Calculated properties

* hydroxylated (001) face of monoclinic-phase HfO2 bearing 7.6 bridging OH groups per square nanometer, Ta atom (in C8H24N4Ta; bonded to 4 N, and to 3 O of the surface) of the adsorbed product of the step O-H* + Ta(NMe2)5 → O-Ta(NMe2)4* + HNMe2, surface coverage 0.95 nm⁻²: PBEsol ΔSCF on r2SCAN+rVV10 geometries (remark: not checked against measurements; the product may have lower forms; less sure for a transition metal in a compound) Ta 4f7/2 core-level shift vs. Ta bonded to 5 N in gas-phase pentakis(dimethylamido)tantalum 1.00 eV
* clean c-TaN(100) with a distorted structure, surface Ta atom (bonded to 5 N, and to N of the adsorbate; 0.6 Å below the adsorbate-free surface's top heavy atom) beside intact adsorbed NMe3, surface coverage 0.65 nm⁻²: PBEsol ΔSCF on r2SCAN+rVV10 geometries (remark: its lab check passed, but had no case like this; the thin slab distorts; the surface is metastable, as it has a lower form; the slab is probably too thin, so it may be 0.4 eV off) XPS chemical shift of Ta 4f7/2 from the substrate component -0.13 eV
* amorphous Al2O3 with 7.2 OH per nm², Ta atom (bonded to 4 N, and to O of the surface) of intact adsorbed Ta(NtBu)(NEt2)3, coverage 0.45 per nm²: PBEsol ΔSCF on r2SCAN+rVV10 geometries (remark: not checked against measurements; one small patch, and a learned potential made the glass; the surface is metastable, as it has a lower form; at best metastable, as a reacted form is lower; less sure for a transition metal in a compound) core-level Ta 4f7/2 binding-energy shift (relative to Ta bonded to 4 N in gaseous Ta(NtBu)(NEt2)3) -0.15 eV
* amorphous Ta2O5 with 4.7 OH per nm², Ta atom (in Cl4Ta; bonded to 4 Cl, and to O of the surface) of the adsorbed product of the step O-H* + TaCl5 → O-TaCl4* + HCl, coverage 0.79 per nm²: HSE06 ΔSCF on r2SCAN+rVV10 geometries (remark: its lab check passed, but had no case like this; one small patch, and a learned potential made the glass; the surface is metastable, as it has a lower form; the product may have lower forms; less sure for a transition metal in a compound) XPS chemical shift of Ta 4f7/2 from the substrate component 0.23 eV
* bare W(110), Ta atom (bonded to 5 N, and to 3 W of the surface) of intact adsorbed Ta(NMe2)5, coverage 0.88 per nm²: RPBE ΔSCF on r2SCAN+rVV10 geometries (remark: not checked against measurements; partly dissociated, with a bond stretched by over 18%; at best metastable, as a reacted form is lower; less sure for a transition metal in a compound) core-level Ta 4f7/2 binding-energy shift (relative to Ta bonded to 5 N in gaseous Ta(NMe2)5, after adding the adsorbate-free surface's work function) -0.64 eV
* β-Si3N4(0001) slab terminated by 6.0 NH2 and 6.0 NH per square nanometer of surface, Ta atom (in a molecule with no bond to the surface; bonded to 4 N) of intact adsorbed Ta(NtBu)(NEt2)3, surface coverage 0.67 nm⁻²: HSE06 ΔSCF on r2SCAN+rVV10 geometries (remark: not checked against measurements; less sure for a transition metal in a compound) core-level Ta 4f7/2 binding-energy shift (relative to Ta bonded to 4 N in gaseous Ta(NtBu)(NEt2)3) -0.57 eV
* clean Si(100)-p(2×2) with buckled dimers, Ta atom (bonded to 4 N, and to Si of the surface) of intact adsorbed Ta(NtBu)(NEt2)3, surface coverage 0.42 nm⁻²: r2SCAN ΔSCF on r2SCAN+rVV10 geometries (remark: not checked against measurements; at best metastable, as a reacted form is lower; less sure, as electrons probably drifted into a level that the hole pulls down; less sure for a transition metal in a compound) core-level Ta 4f7/2 binding-energy shift (relative to Ta bonded to 4 N in gaseous Ta(NtBu)(NEt2)3) 0.78 eV, final-state (screening) part of the Ta 4f7/2 shift (relative to Ta bonded to 4 N in gaseous Ta(NtBu)(NEt2)3) -1.69 eV